Computed values

LDA run on WCS (space group C2/m) finished: calculated band-gap energy = 0.00 eV
LAK run on AuCaGe (space group P-62m, hexagonal) (remark: doubtful: it includes the strain energy of another functional's geometry) finished: ΔH_f = -0.52 eV/atom